{"compound": "tetragonal GeO2", "system": "migration of the S interstitial, path: the lowest for long-range travel along one line, charge +2", "method": "r²SCAN", "remark": "a rival form or path lies close; not checked against measurements", "pressure derivative of the migration barrier, dE_m/dP [Å^3]": 1.4, "biaxial strain sensitivity of the activation energy for migration, (001) plane, tension positive [meV/%]": -217, "minimum strain derivative of the migration barrier over orientations, uniaxial stress along [100] (tensile strain positive) [meV/%]": -77, "maximum strain derivative of the migration barrier over orientations, uniaxial stress along [100] (tensile strain positive) [meV/%]": -37}